Formula  Symmetry  Theory  a-axis length [Å]  Cell parameter along the c axis [Å]
N₇Nb₂Ti₃W₂  No. 156  r²SCAN  2.889  19.66